DFT results

DFT-r2SCAN gives silicon on the hafnium site neighboring indium on the hafnium site in baddeleyite-type HfO2 (charge -1, atom: O with 1 Si at 1.63 Å, 1 Hf at 2.04 Å and 1 In at 2.23 Å, 1.6 Å from the defect) a ground-state Bader charge of O of -1.48 e and a Δq_Bader(O) relative to the pristine bulk of -0.19 e.

DFT-r2SCAN predicts that a free-standing 1.86 nm thick (110) film of RuSi [Pm-3m] (9 atomic layers) has a Fermi-level DOS per atom of 0.247 states/(eV atom).

r²SCAN with half a core hole gives an O atom (neighbours Zn at 2.04 Å (which has 5 O), Zn at 2.07 Å (4 O), In at 2.08 Å (5 O), Zn at 2.15 Å (4 O); 2.41 Å from the defect) at an O vacancy (charge +2; the missing O was bonded to 1 In and 3 Zn; nearest metals Zn at 2.2 Å, Zn at 2.2 Å, Zn at 2.3 Å, In at 2.4 Å and Zn at 3.0 Å) in amorphous 1:3:6 indium-gallium-zinc oxide (broadening of 1 eV, energy axis shifted so the ZnO peak matches experiment) (remark: such values missed their lab check; a learned potential made the glass; includes a lasting rearrangement of the glass) an O K-edge XANES onset energy at σ = 0.25 Mb of 531.24 eV, a center of mass of the O K-edge XAS spectrum between 528 and 548 eV of 538.56 eV, an O K-edge XAS peak position (1st of 4 peaks) of 533.7 eV, an energy position of oxygen K-edge XANES peak 2 of 4 of 536.1 eV, a position of the 3rd of 4 oxygen K-edge X-ray absorption peaks of 540.1 eV and an O K-edge NEXAFS peak position (4th of 4) of 543.1 eV.

rev-vdW-DF2 predicts that Al(C2H5)3* → Al(C2H5)2* + C2H5* on Cl-precovered (5.9 nm⁻²) Al/Rh-terminated RhAl(110) (1.01 nm² of surface per periodic cell) (remark: this method missed its lab check on clean surfaces' barriers; the layer rearranges into a higher form than its reference, and a lower one may exist; it may split as it lands; the saddle has no imaginary mode on a rigid slab) has a barrier height from the adsorbed reactant to the transition state of 0.38 eV.

ωB97M-V/SMD//B3LYP-D4 gives the second intermediate in the aqueous cleavage of the Si-Si bond of Si(OH)3-SiH2CH3 (a cluster model of carbon-doped silicon) by F⁻ (3 further explicit waters, etchant at 1 mol/L, associative path; at this point: with the bond broken and a new group on the center) a partial charge on the central Si from IAO population analysis of 1.98 e, an IAO partial charge of the leaving silicon atom of 0.04 e and a bond order (Wiberg) of the new Si–F linkage of 0.61.

harmonic transition-state theory on rev-vdW-DF2 predicts that the Al(CH3)3–I bond-breaking step Al(CH3)3I* → Al(CH3)3* + I* on Al-terminated D023-ZrAl3(110) (remark: this method missed its lab check on barriers; only an estimate, as no saddle converged) has a log10 of the reverse rate coefficient in s⁻¹ per surface site at 300 °C, for unit coverages of the reacting species of 7.6.

PBEsol ΔSCF on r²SCAN geometries predicts that In on Ge's site next to interstitial H in diamond-cubic Ge [Fd-3m] (at the measured lattice, charge 0, atom: In with 1 H at 1.88 Å and 3 Ge at 2.52 to 2.55 Å, part of the defect) (remark: such values missed their lab check, which had only other elements; one k-point can split like atoms by about 0.3 eV) has an In 3d core-level shift with respect to In_Ge in the -1 charge state of 0.66 eV.

PBE0-D3(BJ) on r²SCAN+rVV10 geometries gives the reaction Hf-N + H2 → Hf-H + H-N of one molecule with one Hf-N bond in vitreous Hf2Si2O5N2 (at a typical Hf–N linkage of 2.46 Å, target Hf bonded to 5 O and 3 N, leaving N to 1 Si and 3 Hf, with Hf–N–X angles of 94°, 94° and 127°) (remark: barely checked against measurements; a learned potential made the glass; probably about 0.2 eV too low, to judge by coupled cluster on molecules; the search is unsure in glasses with a metal; a higher saddle may lie on the way) a relative TS energy ΔETS (w.r.t. the gas-phase reactant and guest-free glass) of 1.99 eV and a reaction barrier measured from the molecule's most stable state beside the bond of 1.07 eV.

RPBE//rev-vdW-DF2 gives the reaction Si2H6* → 2 SiH3* on Ni/Si-terminated NiSi(111) precovered with 1.3 iPr-amd per nm² (1.54 nm² cell, iPr-amd: N,N'-diisopropylacetamidinate) (remark: it binds differently on the clean surface; the clean surface's cell may differ in width) a ΔΔE_TS (covered − clean, each vs. gas phase) of 0.43 eV.

r²SCAN on HSE06 geometries predicts that gallium on the silicon site neighboring arsenic on the silicon site in α-quartz SiO2 [#154] (charge -1, spin 1/2, about C1 symmetry, nucleus: Si with 4 O at 1.60 to 1.63 Å, 2.96 Å from the atom with the most spin) (remark: this charge is never the stable one) has a net unpaired spin inside the atomic Voronoi polyhedron of 0.000 electrons.

r²SCAN+rVV10 predicts that the reaction PH3(g) + Cl* → PH2* + HCl(g) (exchange with a surface group; the two bonds swap partners) at a surface Si atom on Cl:Si(111) surface (calculated in a cell of 1.15 square nanometers) (remark: its k-points omit Γ, so the gap may be too wide) has a calculated HOMO–LUMO gap of the thin slab before reaction (including surface states) of 1.19 eV and a calculated electronic gap of the thin slab model with its surface states following the reaction and release of any volatile product of 1.20 eV.

DFT-r2SCAN gives an O atom (bonded to 3 In and 1 Ga; 2.94 Å from the defect) at an O vacancy (charge 0; the missing O was bonded to 2 In and 1 Ga; nearest metals In at 1.6 Å, Ga at 1.6 Å, In at 2.3 Å, In at 3.2 Å and Ga at 3.5 Å) in non-crystalline In-Ga oxide of metal composition In:Ga = 3:1 (remark: such values missed their lab check; a learned potential made the glass) a C_Q(¹⁷O) of 2.70 MHz and an electric field gradient asymmetry parameter of 0.48.

DFT-HSE06 gives an indium vacancy neighboring tin on the indium site in bixbyite In2O3 [#206] (6-fold O-coordinated In site (mean distance 2.18 Å) and 6-fold O-coordinated In site (mean distance 2.19 Å), total magnetic moment 1 μB for q = +1 and 0 μB for q = 0) (remark: one charge is never the lowest (negative U); a lower electronic state was found; the host also self-traps holes; from an extrapolated curve; such barriers missed their lab check, and real ones can be far lower) a classical thermal barrier for hole capture from the 1D configuration-coordinate model, starting charge state 0 of 0.05 eV.

DFT-r2SCAN predicts that an In atom (bonded to 5 O; to 6 O without the defect; 2.52 Å from the defect) at an O vacancy holding one H (charge +1; as H on metal; the missing O was bonded to 2 In, 1 Ga and 1 Zn; nearest metals Ga at 1.6 Å, Zn at 2.1 Å, In at 2.4 Å, In at 2.5 Å and Ga at 3.2 Å) in amorphous 4:1:1 indium-gallium-zinc oxide (remark: not checked against measurements; a learned potential made the glass; without the cell's charged background, about 0.2 eV higher per unit of positive charge; with the core hole its sign may differ) has an initial-state In 1s core-level shift (CLS) from the mean In binding energy in the defect-free film of 0.48 eV and an initial-state In 1s core-level shift (CLS) from the same atom's binding energy in the pristine structure of 0.42 eV.

DFT-HSE06 gives Be on Ga's site next to a vacancy of Ga in wurtzite GaN [P63mc] (charge -1, spin 3/2, about C1 symmetry, nucleus: Ga with 4 N at 1.93 to 1.96 Å, 4.75 Å from the atom with the most spin) a ⁶⁹Ga quadrupole coupling constant of 11.4 MHz, an asymmetry parameter η of 0.22, a net unpaired spin inside the atomic Voronoi polyhedron of -0.004 electrons, an integrated s spin density inside the atomic PAW sphere of -0.006 electrons, a p-orbital spin population in the atom's PAW sphere of -0.011 electrons and a Nd↑ − Nd↓ in the atom's PAW sphere of 0.009 electrons.

r²SCAN+rVV10//rev-vdW-DF2 predicts that the reaction Si2H6* + Cl* → SiH3SiH2* + HCl* on Si-terminated PtSi(011) (axes b < a < c) precovered with 6.3 Cl per nm² (1.58 nm² of surface per periodic cell) (remark: not checked against measurements; the layer rearranges into a higher form than its reference, and a lower one may exist) has a surface reaction energy ΔE, each adsorbate in its own cell of 0.15 eV.

DFT-r2SCAN predicts that an O atom (bonded to 3 Ga; 3.74 Å from the defect) at interstitial H (charge +1; as a hydroxyl; nearest metals Ga at 2.3 Å, Ga at 2.3 Å, Ga at 2.5 Å, Ga at 3.3 Å and Ga at 3.3 Å) in amorphous Ga-Zn oxide (Ga:Zn = 5:1) (remark: not checked against measurements; a learned potential made the glass; without the cell's charged background, about 0.2 eV higher per unit of positive charge; with the core hole its sign may differ) has an initial-state O 1s core-level shift (CLS) from the mean O binding energy in the defect-free film of 0.79 eV and an initial-state O 1s core-level shift (CLS) from the same atom's binding energy in the pristine structure of 0.08 eV.

HSE06-D3//r²SCAN+rVV10 gives ClF3 adsorbed on bare bixbyite-structured Y2O3(111) (coverage 0.52 per nm², reacted: split into F2Cl (on Y) and F (on Y), 1 Cl-F bond opened) (remark: not checked against measurements; the program warned about an electronic state; the gap nearly closes, so it's sensitive to the cell and method) an adsorption energy with surface reaction, referenced to the gas-phase molecule (exothermic negative) of -3.79 eV.

HSE06 ΔSCF on r²SCAN geometries predicts that an In atom (with a share of the trapped electrons; neighbours O at 2.15, 2.21, 2.28, 2.31 and 2.34 Å; nearest metal Zn at 2.74 Å; 1.95 Å from the defect) at an O vacancy (charge 0; the missing O was bonded to 3 In and 2 Zn; nearest metals Zn at 1.6 Å, In at 1.9 Å, In at 2.4 Å, Zn at 2.4 Å and In at 2.7 Å) in amorphous In-Zn oxide (In:Zn = 1:2) (remark: not checked against measurements; a learned potential made the glass; includes a lasting rearrangement of the glass) has an In 3d binding energy relative to the average for indium in the defect-free film of -0.55 eV.

DFT-r2SCAN predicts that substitutional As on the Al site at the As core of the full 60° dislocation in AlAs (aluminum arsenide) [#216] (Burgers vector 1/2⟨110⟩, line along ⟨110⟩, glide plane (111), core structure: glide set, with a 5/7 ring and a single period, one defect per 16.1 Å of line) has a nearest-neighbor distance of As at the dislocation core, charge state +2 of 2.45 Å, a Löwdin Q(As), core site, charge state +2 of 0.19 e, a separation between the most favourable binding site and the centre of the dislocation core in charge state +2 of 1.8 Å and an excess Voronoi volume of its most stable site in the clean dislocation core, for charge state +2 of -3.4 %.

DFT-r2SCAN gives a Si dangling bond (backed by two Si and one O) near the interface of Al2O3 on Si(001) (0.6 Å into the Si from interface 2, the lower (001) face of Si against Al2O3, total charge 0, reaction: Si-F + H2O → Si-OH + HF) (remark: one path at one site in one model; an end point may not be fully relaxed; not checked against measurements) an activation energy of the forward reaction of 1.96 eV.

BEEF-vdW on rev-vdW-DF2 geometries gives an ordered monolayer of the carboxylic acid C12H25NO2 (R-COOH → RCOO* + ½ H2, R = 11-aminoundecyl) on bare Mo(110) surface (molecular coverage 4.77 nm⁻², 1 per periodic cell) (remark: not checked against measurements) a work function Φ of the uncoated substrate of 4.79 eV.

r²SCAN+rVV10 predicts that the perovskite phase of GdScO3 ((110)-oriented film under -2% biaxial strain, Pnma phase) (remark: not checked against measurements) has an ECN of Sc of 6, a maximum atomic displacement of Sc relative to its ideal position of 0.00 Å and a maximum atomic displacement of O relative to its ideal position of 0.75 Å.

PBEsol ΔSCF on HSE06 geometries gives a Hf atom (bonded to 6 O at 2.03 to 2.22 Å; 2.1 Å from the defect's centre; 6.4 Å into the orthorhombic Hf0.5Zr0.5O2 from the interface) at an O vacancy (charge 0; 5.9 Å into the orthorhombic Hf0.5Zr0.5O2 from the interface) in a stack of orthorhombic Hf0.5Zr0.5O2(100) film on an amorphous SiO2 substrate (remark: atoms' shifts narrowly missed their lab check; one small model of the interface; the alloy is an ordered stand-in; the frozen core made Hf's shifts 21% too large in test molecules) a Hf 4f binding-energy shift relative to the defect-free orthorhombic Hf0.5Zr0.5O2 mean line of -0.50 eV, a ground-state part of the Hf 4f core-level binding-energy shift vs. the average line in pristine orthorhombic Hf0.5Zr0.5O2 of -0.05 eV and a final-state contribution to the Hf 4f core-level shift relative to the average line inside defect-free orthorhombic Hf0.5Zr0.5O2 of -0.45 eV.